Relaxed structures from a DFT study of Mn on Ge's site at the Lomer edge dislocation in Ge (Fd-3m)

They can include metastable forms and reference structures, such as a clean host or a free molecule. Learned potentials proposed many of the starting structures, and made any amorphous part.

The defect in the dipole's cell (Ge559Mn, net moment 3 μB), relaxed in r2SCAN:
560
Lattice="19.962 -20.1924 -2.0262 19.9653 20.1924 1.9898 0 0 16.0607" pbc="T T T"
Ge 27.891 -0.622 -0.059
Ge 20.036 -18.033 -0.017
Ge 18.153 -16.552 -0.018
Ge 22.144 -16.591 -0.021
Ge 20.484 -12.271 -0.019
Ge 24.498 -12.272 -0.023
Ge 16.581 -12.21 -0.015
Ge 12.647 -12.09 -0.012
Ge 14.653 -10.767 -0.014
Ge 18.555 -10.791 -0.016
Ge 22.495 -10.821 -0.021
Ge 26.568 -10.849 -0.025
Ge 8.646 -6.77 -0.008
Ge 12.639 -6.773 -0.012
Ge 16.52 -6.605 -0.014
Ge 20.398 -6.486 -0.02
Ge 24.431 -6.451 -0.024
Ge 28.563 -6.313 -0.027
Ge 32.666 -6.316 -0.031
Ge 10.643 -5.473 -0.01
Ge 6.782 -5.262 -0.007
Ge 14.506 -5.266 -0.013
Ge 18.358 -5.053 -0.017
Ge 22.342 -5.029 -0.018
Ge 26.407 -4.958 -0.023
Ge 34.817 -4.956 -0.032
Ge 30.619 -4.788 -0.031
Ge 9.402 -1.308 -0.009
Ge 11.896 -1.308 -0.011
Ge 5.636 -0.82 -0.003
Ge 15.666 -0.816 -0.014
Ge 1.603 -0.744 -0.001
Ge 19.72 -0.726 -0.007
Ge 37.488 -0.69 -0.034
Ge 23.795 -0.634 0.002
Ge 33.38 -0.554 -0.031
Ge 19.679 -19.443 1.99
Ge 22.328 -15.157 1.987
Ge 18.345 -15.133 1.99
Ge 20.386 -13.7 1.988
Ge 24.42 -13.739 1.984
Ge 16.506 -13.582 1.992
Ge 10.636 -9.432 1.997
Ge 14.658 -9.425 1.993
Ge 18.558 -9.395 1.991
Ge 22.499 -9.367 1.986
Ge 26.571 -9.345 1.983
Ge 30.61 -9.339 1.98
Ge 8.627 -8.101 1.999
Ge 12.65 -8.107 1.994
Ge 16.584 -7.978 1.992
Ge 20.489 -7.915 1.988
Ge 24.502 -7.918 1.984
Ge 28.586 -7.83 1.982
Ge 10.647 -4.172 1.997
Ge 6.872 -3.9 2
Ge 14.423 -3.903 1.995
Ge 18.181 -3.633 1.989
Ge 22.171 -3.59 1.985
Ge 26.283 -3.495 1.983
Ge 34.949 -3.493 1.977
Ge 30.621 -3.26 1.98
Ge 8.875 -2.596 1.998
Ge 12.42 -2.599 1.996
Ge 5.192 -2.217 2.004
Ge 16.104 -2.218 1.991
Ge 20.062 -2.151 1.989
Ge 24.087 -2.102 1.988
Ge 37.145 -2.109 1.973
Ge 28.276 -1.996 1.984
Ge 32.976 -1.973 1.977
Ge 8.274 1.972 2.002
Ge 13.024 1.973 1.995
Ge 4.101 2.114 2.006
Ge 17.206 2.121 1.991
Mn 24.97 2.054 1.985
Ge 21.284 2.23 1.989
Ge 36.039 2.223 1.975
Ge 28.756 2.57 1.979
Ge 32.343 2.61 1.98
Ge 10.646 3.239 1.998
Ge 6.3 3.495 2.001
Ge 14.996 3.497 1.994
Ge 19.122 3.613 1.99
Ge 23.165 3.758 1.988
Ge 26.666 3.79 1.973
Ge 34.355 3.906 1.977
Ge 30.539 4.157 1.979
Ge 8.62 7.825 2
Ge 12.672 7.825 1.997
Ge 16.752 7.923 1.993
Ge 20.752 7.937 1.987
Ge 24.657 7.982 1.983
Ge 28.579 8.097 1.982
Ge 10.646 9.332 1.998
Ge 14.683 9.344 1.995
Ge 18.746 9.383 1.991
Ge 22.689 9.406 1.985
Ge 26.58 9.428 1.983
Ge 30.595 9.421 1.98
Ge 24.735 13.588 1.984
Ge 16.828 13.743 1.994
Ge 20.859 13.705 1.989
Ge 22.898 15.139 1.987
Ge 18.918 15.163 1.991
Ge 20.042 -18.034 3.998
Ge 18.162 -16.55 3.997
Ge 22.148 -16.591 3.994
Ge 20.484 -12.271 3.996
Ge 24.497 -12.272 3.992
Ge 16.58 -12.21 3.999
Ge 12.646 -12.093 3.999
Ge 14.651 -10.768 3.999
Ge 18.554 -10.792 3.998
Ge 22.495 -10.821 3.993
Ge 26.568 -10.849 3.99
Ge 8.646 -6.771 4.006
Ge 12.64 -6.774 4.002
Ge 16.52 -6.606 4
Ge 20.398 -6.486 3.994
Ge 24.431 -6.451 3.992
Ge 28.563 -6.313 3.991
Ge 32.666 -6.316 3.988
Ge 10.644 -5.474 4.005
Ge 6.782 -5.262 4.008
Ge 14.506 -5.266 4.001
Ge 18.358 -5.053 3.996
Ge 22.341 -5.029 3.992
Ge 26.407 -4.959 3.991
Ge 34.817 -4.955 3.985
Ge 30.619 -4.788 3.992
Ge 9.402 -1.308 4.006
Ge 11.896 -1.309 4.003
Ge 5.637 -0.819 4.012
Ge 15.664 -0.817 3.997
Ge 1.603 -0.743 4.014
Ge 19.717 -0.728 3.987
Ge 37.488 -0.689 3.98
Ge 23.787 -0.65 3.981
Ge 27.886 -0.622 4.026
Ge 33.379 -0.553 3.984
Ge 7.866 0.556 4.009
Ge 13.433 0.556 4.001
Ge 3.759 0.695 4.013
Ge 17.545 0.698 3.995
Ge 21.604 0.772 3.977
Ge 25.762 0.787 3.964
Ge 35.608 0.822 3.982
Ge 29.359 1.293 3.984
Ge 31.845 1.313 3.986
Ge 10.645 4.775 4.005
Ge 6.433 4.958 4.009
Ge 14.855 4.958 4.002
Ge 18.914 5.045 3.996
Ge 22.845 5.106 3.993
Ge 26.693 5.224 3.963
Ge 34.458 5.267 3.983
Ge 30.584 5.467 3.982
Ge 8.592 6.306 4.007
Ge 12.696 6.306 4.004
Ge 16.823 6.457 4.001
Ge 20.828 6.533 4.012
Ge 24.712 6.617 3.999
Ge 28.57 6.741 3.973
Ge 32.586 6.766 3.981
Ge 14.686 10.847 4.003
Ge 18.75 10.831 4.001
Ge 22.691 10.8 3.993
Ge 26.588 10.77 3.989
Ge 24.664 12.217 3.992
Ge 16.75 12.278 4.002
Ge 20.762 12.279 3.997
Ge 12.674 12.361 4.005
Ge 19.1 16.597 3.999
Ge 23.084 16.556 3.996
Ge 21.204 18.041 3.996
Ge 19.68 -19.442 6.005
Ge 22.33 -15.156 6.002
Ge 18.349 -15.132 6.005
Ge 20.389 -13.699 6.003
Ge 24.422 -13.739 6
Ge 16.512 -13.581 6.008
Ge 10.634 -9.438 6.006
Ge 14.658 -9.426 6.007
Ge 18.558 -9.396 6.005
Ge 22.498 -9.368 6.001
Ge 26.57 -9.346 5.998
Ge 30.61 -9.339 5.996
Ge 8.63 -8.101 6.015
Ge 12.649 -8.111 6.006
Ge 16.584 -7.979 6.006
Ge 20.488 -7.915 6.003
Ge 24.501 -7.92 5.999
Ge 28.585 -7.831 5.997
Ge 10.647 -4.172 6.012
Ge 6.872 -3.901 6.015
Ge 14.422 -3.905 6.01
Ge 18.18 -3.631 6
Ge 22.166 -3.586 5.992
Ge 26.284 -3.498 6.001
Ge 34.95 -3.491 5.992
Ge 30.629 -3.264 6.009
Ge 8.875 -2.597 6.013
Ge 12.421 -2.598 6.011
Ge 5.194 -2.216 6.019
Ge 16.102 -2.218 6.005
Ge 20.06 -2.142 5.997
Ge 24.089 -2.099 5.995
Ge 37.146 -2.108 5.988
Ge 28.285 -2.012 6.025
Ge 32.979 -1.971 5.993
Ge 8.275 1.972 6.016
Ge 13.021 1.971 6.008
Ge 4.103 2.114 6.021
Ge 17.194 2.114 6.003
Ge 21.218 2.161 5.994
Ge 25.163 2.183 5.965
Ge 36.054 2.222 5.989
Ge 28.822 2.593 5.985
Ge 32.372 2.601 5.993
Ge 10.646 3.238 6.013
Ge 6.301 3.496 6.016
Ge 14.992 3.495 6.008
Ge 19.108 3.605 6.001
Ge 23.094 3.646 5.976
Ge 26.815 3.895 5.993
Ge 34.374 3.906 5.991
Ge 30.594 4.169 5.992
Ge 8.62 7.826 6.015
Ge 12.672 7.825 6.012
Ge 16.752 7.923 6.009
Ge 20.748 7.944 6.015
Ge 24.663 7.992 6.002
Ge 28.573 8.084 5.985
Ge 10.646 9.332 6.014
Ge 14.683 9.344 6.011
Ge 18.742 9.388 6.015
Ge 22.688 9.408 6.002
Ge 26.587 9.433 5.999
Ge 30.59 9.412 5.986
Ge 24.736 13.588 5.999
Ge 16.828 13.743 6.01
Ge 20.86 13.706 6.005
Ge 22.898 15.139 6.003
Ge 18.918 15.163 6.007
Ge 20.044 -18.034 8.013
Ge 22.149 -16.591 8.01
Ge 18.164 -16.55 8.013
Ge 20.485 -12.27 8.012
Ge 24.498 -12.272 8.008
Ge 16.583 -12.209 8.016
Ge 12.653 -12.09 8.019
Ge 26.568 -10.85 8.006
Ge 14.656 -10.765 8.017
Ge 18.557 -10.789 8.015
Ge 22.496 -10.82 8.009
Ge 8.649 -6.77 8.022
Ge 12.637 -6.78 8.017
Ge 16.52 -6.606 8.014
Ge 20.397 -6.483 8.007
Ge 24.428 -6.454 8.007
Ge 28.561 -6.314 8.006
Ge 32.667 -6.318 8.006
Ge 10.646 -5.473 8.02
Ge 6.784 -5.262 8.022
Ge 14.504 -5.27 8.017
Ge 18.357 -5.051 8.01
Ge 22.343 -5.025 8.005
Ge 26.402 -4.962 8.008
Ge 34.816 -4.953 7.999
Ge 30.621 -4.793 8.011
Ge 9.401 -1.309 8.02
Ge 11.894 -1.31 8.019
Ge 5.638 -0.819 8.027
Ge 15.658 -0.82 8.013
Ge 1.604 -0.743 8.029
Ge 19.694 -0.742 8.01
Ge 23.732 -0.692 8.007
Ge 37.49 -0.689 7.996
Ge 27.841 -0.564 8.004
Ge 33.384 -0.552 8
Ge 7.866 0.556 8.024
Ge 13.429 0.556 8.016
Ge 3.76 0.696 8.028
Ge 17.535 0.696 8.011
Ge 21.577 0.755 8.006
Ge 25.608 0.819 8.005
Ge 35.612 0.825 7.997
Ge 29.357 1.315 7.998
Ge 31.849 1.313 8.001
Ge 10.647 4.775 8.02
Ge 6.434 4.958 8.024
Ge 14.86 4.957 8.016
Ge 18.924 5.035 8.01
Ge 22.904 5.054 7.996
Ge 26.739 5.261 8.001
Ge 34.465 5.267 7.999
Ge 30.602 5.472 8
Ge 8.594 6.306 8.022
Ge 12.7 6.306 8.019
Ge 16.832 6.453 8.015
Ge 20.863 6.495 8.007
Ge 24.733 6.613 8.005
Ge 28.602 6.768 8.003
Ge 32.598 6.772 7.999
Ge 14.687 10.846 8.02
Ge 18.75 10.834 8.021
Ge 22.693 10.801 8.009
Ge 26.592 10.771 8.007
Ge 24.666 12.217 8.007
Ge 16.749 12.28 8.02
Ge 20.763 12.28 8.013
Ge 12.675 12.36 8.022
Ge 19.101 16.598 8.014
Ge 23.085 16.557 8.011
Ge 21.206 18.041 8.011
Ge 19.681 -19.442 10.021
Ge 22.331 -15.157 10.018
Ge 18.35 -15.132 10.021
Ge 20.389 -13.699 10.019
Ge 24.422 -13.739 10.015
Ge 16.512 -13.581 10.023
Ge 10.636 -9.437 10.033
Ge 14.659 -9.425 10.026
Ge 18.559 -9.392 10.022
Ge 22.496 -9.368 10.017
Ge 26.57 -9.346 10.013
Ge 30.61 -9.341 10.01
Ge 8.631 -8.1 10.029
Ge 12.65 -8.109 10.029
Ge 16.585 -7.975 10.025
Ge 20.491 -7.909 10.02
Ge 24.5 -7.921 10.016
Ge 28.584 -7.833 10.012
Ge 10.647 -4.172 10.028
Ge 6.872 -3.901 10.03
Ge 14.421 -3.905 10.024
Ge 18.176 -3.636 10.02
Ge 22.158 -3.596 10.017
Ge 26.275 -3.497 10.014
Ge 34.949 -3.492 10.007
Ge 30.615 -3.248 10.01
Ge 8.875 -2.597 10.028
Ge 12.419 -2.599 10.027
Ge 5.193 -2.217 10.034
Ge 16.099 -2.219 10.021
Ge 20.054 -2.149 10.02
Ge 24.077 -2.112 10.019
Ge 37.146 -2.107 10.003
Ge 28.247 -1.974 10.014
Ge 32.977 -1.97 10.007
Ge 8.276 1.972 10.032
Ge 13.021 1.971 10.024
Ge 4.104 2.113 10.036
Ge 17.192 2.113 10.02
Ge 21.211 2.158 10.016
Ge 25.155 2.219 10.013
Ge 36.056 2.222 10.005
Ge 28.829 2.599 10.009
Ge 32.375 2.6 10.01
Ge 10.647 3.239 10.028
Ge 6.302 3.496 10.032
Ge 14.992 3.495 10.025
Ge 19.106 3.604 10.02
Ge 23.086 3.647 10.016
Ge 26.827 3.904 10.012
Ge 34.377 3.906 10.007
Ge 30.601 4.174 10.009
Ge 8.621 7.825 10.03
Ge 12.674 7.824 10.027
Ge 16.757 7.919 10.023
Ge 20.768 7.919 10.017
Ge 24.664 7.983 10.013
Ge 28.591 8.101 10.011
Ge 10.647 9.331 10.029
Ge 14.688 9.34 10.025
Ge 18.756 9.372 10.021
Ge 22.692 9.404 10.015
Ge 26.589 9.428 10.013
Ge 30.603 9.426 10.01
Ge 24.738 13.588 10.014
Ge 16.826 13.748 10.024
Ge 20.861 13.708 10.02
Ge 22.9 15.14 10.017
Ge 18.919 15.164 10.021
Ge 20.043 -18.035 12.029
Ge 18.163 -16.551 12.028
Ge 22.148 -16.591 12.025
Ge 20.483 -12.271 12.028
Ge 24.497 -12.272 12.023
Ge 16.58 -12.209 12.031
Ge 12.647 -12.093 12.037
Ge 26.567 -10.851 12.021
Ge 14.652 -10.767 12.034
Ge 18.555 -10.79 12.029
Ge 22.494 -10.821 12.025
Ge 8.647 -6.771 12.038
Ge 12.64 -6.773 12.035
Ge 16.521 -6.603 12.033
Ge 20.399 -6.482 12.03
Ge 24.429 -6.452 12.023
Ge 28.562 -6.313 12.019
Ge 32.669 -6.32 12.011
Ge 10.644 -5.473 12.036
Ge 6.783 -5.262 12.038
Ge 14.506 -5.265 12.034
Ge 18.359 -5.049 12.032
Ge 22.345 -5.022 12.032
Ge 26.403 -4.96 12.022
Ge 34.818 -4.956 12.013
Ge 30.622 -4.793 12.01
Ge 9.401 -1.31 12.036
Ge 11.894 -1.31 12.035
Ge 5.638 -0.82 12.042
Ge 15.658 -0.82 12.029
Ge 1.604 -0.744 12.044
Ge 19.695 -0.742 12.029
Ge 23.733 -0.688 12.026
Ge 37.491 -0.69 12.011
Ge 27.842 -0.563 12.022
Ge 33.385 -0.552 12.014
Ge 7.866 0.556 12.04
Ge 13.429 0.556 12.032
Ge 3.76 0.695 12.043
Ge 17.535 0.696 12.029
Ge 21.576 0.756 12.029
Ge 25.61 0.823 12.026
Ge 35.613 0.824 12.012
Ge 29.359 1.315 12.02
Ge 31.85 1.314 12.019
Ge 10.647 4.774 12.037
Ge 6.434 4.958 12.04
Ge 14.86 4.957 12.033
Ge 18.924 5.036 12.029
Ge 22.905 5.056 12.033
Ge 26.741 5.264 12.021
Ge 34.466 5.267 12.015
Ge 30.602 5.472 12.02
Ge 8.594 6.306 12.037
Ge 12.7 6.305 12.035
Ge 16.832 6.453 12.031
Ge 20.864 6.496 12.029
Ge 24.734 6.614 12.023
Ge 28.604 6.77 12.02
Ge 32.599 6.772 12.016
Ge 14.689 10.842 12.032
Ge 18.751 10.833 12.023
Ge 22.693 10.801 12.021
Ge 26.592 10.771 12.019
Ge 24.666 12.218 12.021
Ge 16.75 12.279 12.027
Ge 20.763 12.279 12.025
Ge 12.678 12.354 12.034
Ge 19.101 16.597 12.029
Ge 23.085 16.556 12.026
Ge 21.206 18.041 12.026
Ge 19.678 -19.443 14.036
Ge 22.328 -15.157 14.033
Ge 18.345 -15.133 14.037
Ge 20.386 -13.7 14.034
Ge 24.42 -13.739 14.03
Ge 16.507 -13.581 14.039
Ge 10.636 -9.432 14.045
Ge 14.658 -9.424 14.04
Ge 18.558 -9.395 14.037
Ge 22.498 -9.368 14.032
Ge 26.57 -9.346 14.028
Ge 30.61 -9.339 14.024
Ge 8.627 -8.101 14.046
Ge 12.65 -8.106 14.042
Ge 16.584 -7.978 14.039
Ge 20.488 -7.915 14.035
Ge 24.501 -7.92 14.031
Ge 28.585 -7.832 14.027
Ge 10.647 -4.172 14.043
Ge 6.873 -3.901 14.046
Ge 14.424 -3.902 14.042
Ge 18.183 -3.629 14.04
Ge 22.17 -3.581 14.044
Ge 26.285 -3.495 14.029
Ge 34.951 -3.494 14.021
Ge 30.632 -3.266 14.012
Ge 8.875 -2.596 14.044
Ge 12.42 -2.598 14.042
Ge 5.193 -2.217 14.049
Ge 16.103 -2.216 14.039
Ge 20.062 -2.14 14.044
Ge 24.092 -2.09 14.044
Ge 37.146 -2.109 14.018
Ge 28.288 -2.01 14.001
Ge 32.98 -1.972 14.02
Ge 8.275 1.972 14.047
Ge 13.022 1.971 14.04
Ge 17.195 2.114 14.038
Ge 21.218 2.164 14.039
Ge 36.055 2.221 14.021
Ge 28.825 2.594 14.033
Ge 32.374 2.602 14.026
Ge 10.646 3.238 14.044
Ge 6.301 3.495 14.047
Ge 14.992 3.495 14.041
Ge 19.108 3.606 14.04
Ge 26.82 3.901 14.03
Ge 34.376 3.906 14.023
Ge 30.596 4.17 14.027
Ge 8.619 7.825 14.045
Ge 12.672 7.824 14.042
Ge 16.753 7.922 14.037
Ge 20.749 7.944 14.02
Ge 24.663 7.992 14.025
Ge 28.576 8.087 14.037
Ge 10.646 9.331 14.044
Ge 14.685 9.341 14.04
Ge 18.743 9.387 14.028
Ge 22.688 9.408 14.028
Ge 26.588 9.433 14.028
Ge 30.593 9.415 14.033
Ge 24.737 13.588 14.029
Ge 16.829 13.743 14.037
Ge 20.86 13.706 14.034
Ge 22.899 15.139 14.032
Ge 18.918 15.163 14.035
Ge 4.103 2.113 14.051
Ge 25.167 2.193 14.061
Ge 23.095 3.649 14.056
Ge 13.433 0.556 16.048
Ge 17.547 0.699 16.047
Ge 35.608 0.822 16.027
Ge 29.361 1.294 16.036
Ge 31.847 1.314 16.032
Ge 14.855 4.958 16.047
Ge 18.915 5.045 16.044
Ge 22.848 5.106 16.038
Ge 34.46 5.267 16.032
Ge 30.586 5.466 16.038
Ge 12.696 6.306 16.05
Ge 16.824 6.456 16.046
Ge 20.831 6.532 16.024
Ge 24.716 6.618 16.029
Ge 28.577 6.748 16.048
Ge 32.587 6.766 16.035
Ge 14.686 10.846 16.047
Ge 18.75 10.831 16.043
Ge 22.691 10.8 16.038
Ge 26.588 10.77 16.038
Ge 24.664 12.217 16.037
Ge 16.75 12.278 16.045
Ge 20.762 12.279 16.041
Ge 12.674 12.36 16.048
Ge 19.101 16.596 16.044
Ge 23.085 16.556 16.041
Ge 21.205 18.041 16.041
Ge 7.865 0.556 16.055
Ge 3.758 0.695 16.059
Ge 21.604 0.778 16.06
Ge 25.778 0.803 16.065
Ge 10.645 4.775 16.051
Ge 6.433 4.958 16.055
Ge 26.701 5.232 16.056
Ge 8.592 6.306 16.053
